Within DFT (PBEsol), the hcp Ti(0001) / C54 TiSi2(001) junction (bottom → top, 19:7 surface cells, max. strain 0.9%, θ = 11° between close-packed rows of successive crystals, axes a < b < c) (remark: the same calculation in r2SCAN missed its lab check; an idealized interface) is found to have a work of adhesion between the lower Ti and the upper TiSi2 of 4.09 J/m2.
an intermediate complex in the ligand exchange MoO2Br2 + BH3 → MoH(O)2Br + BH2Br in the gas phase (S = 0, new bonds formed and old bonds not yet broken) was studied in PW6B95-D3(BJ)//ωB97X-D3(BJ) (remark: not checked against measurements), where its enthalpy change from the free reactants at 298 K equals -55.3 kJ mol⁻¹.
Within HSE06-D3(BJ)//r²SCAN+rVV10, the reaction Ga(hfac)3* + 3 H* (on O) → Ga vacancy holding 3 H + Ga(hfac)3(g) at a top Ga atom (originally bonded to 3 O) on bare β-Ga2O3(010) (1.37 nm² cell) (remark: not checked against measurements; crowded by its periodic images; the surface is metastable, as it has a lower form) is found to have a ΔE_des of the etch product of 3.33 eV.
Within r²SCAN+rVV10, polar orthorhombic (Pca21) HfO2 with Cr on 18.8% of the cation sites and compensating vacancies on 4.69% of the O sites (fully relaxed, one Hf26Cr6O61 special quasirandom structure (SQS), single-domain, x_1 along the long axis and x_3 along P, with P referenced to fluorite) (remark: not checked against measurements; uncertain, as one strain is very soft) is found to have a piezoelectric charge constant d33 of -4.4 pm/V, a piezoelectric charge constant d31 of -0.1 pm/V, a piezoelectric charge constant d32 of -2.4 pm/V, a piezoelectric charge constant d15 of -10.0 pm/V and a piezoelectric charge constant d24 of 4.0 pm/V.